First-principles data

1. Σ3(111) grain boundary in Mo with S at interstitial site 1: LDA (Quantum ESPRESSO, on a learned potential's structure, mesh ang: 32) GB segregation energy E_seg per defect -2.00 eV, γ_GB 0.12 J/m^2